gas-phase reaction AlMeCl2(NH2Me) → AlMeCl2 + MeNH2; r2SCAN-D4//PBE0-D3(BJ) (remark: this method missed its lab check); enthalpy of bond dissociation at 298 K 150.6 kJ/mol
diamond-cubic Ge (Fd-3m), Ga migration by the interstitial mechanism, path: the lowest for long-range travel, charge +1; HSE06 (remark: the same calculation in r2SCAN missed its lab check); lowest principal component of the activation elastic dipole tensor, transition state minus the orientation average of the ground state (positive if the crystal expands) -6.4 eV; intermediate principal value of the saddle-point elastic dipole tensor relative to the orientation-averaged ground state (positive = expansive) 6.2 eV; highest principal value of the activation elastic dipole tensor (saddle point minus orientation-averaged ground state, positive for expansion) 6.2 eV
wurtzite GaN (P63mc), Ag on Ga's site; HSE06; d_NN(Ag–N) at q = +1 2.13 Å; off-center displacement of Ag (charge state +1) 0.02 Å; d_NN(Ag–N) at q = 0 2.14 Å; off-center displacement of Ag (charge state 0) 0.05 Å; d_NN(Ag–N) at q = -1 2.15 Å; off-center displacement of Ag (charge state -1) 0.07 Å
titanium (Ti) (No. 194), Ta replacing Ti at the I_2 fault, (0001) plane,; r2SCAN; nearest-neighbour distance of Ta at the site closest to the fault plane 2.896 Å; d_NN(Ta) far from the fault 2.887 Å; relaxation volume far from the fault 1.0 Å³
(2×1) Si(001) with H termination everywhere else, band of the bend of SiH bonded to Ge and two Si (2 modes per cell) at the reacting site after the step Si2H6(g) → Si2H5* + H* (at the two atoms of one dimer (bare Si and bare Ge)), 2.4 nm² cell; rev-vdW-DF2 (remark: the product may have lower forms); intensity-weighted average harmonic wavenumber 593 cm^-1
amorphous ternary oxide containing indium and gallium in a mole ratio of 2 to 1, O atom (bonded to 2 In and 1 Ga at 1.84 to 2.21 Å), defect-free, quenched sample 2; r2SCAN (remark: such values missed their lab check; a learned potential made the glass); nuclear quadrupole coupling constant C_Q of ¹⁷O 6.07 MHz; electric-field-gradient (EFG) asymmetry η 0.39
gas-phase reaction RhCp(C4H6) → Rh(C4H6) + Cp, C4H6: butadiene; ωB97M-V//PBE0-D3(BJ) (remark: not checked against measurements; unsure, as CCSD(T) disagrees); enthalpy of bond dissociation at 298 K 422.1 kJ/mol; Δ_rG (298 K, 1 bar) 356 kJ/mol; Δ_rG (500 K, 1 bar) 311 kJ/mol; Δ_rG (700 K, 1 bar) 267 kJ/mol
B at the coincidence-site-lattice interface Ir(111)/bcc Ta(110), most stable interstitial site, one solute atom per 0.77 nm², matched at 6:5 surface cells, rotated by 19.5°, Ta strained by 0.8% and -1.3%; r2SCAN (remark: not checked against measurements; an idealized interface, with no sites tried inside the Ta); solute trapping energy relative to an interstitial site in bulk Ir, negative if trapped -0.62 eV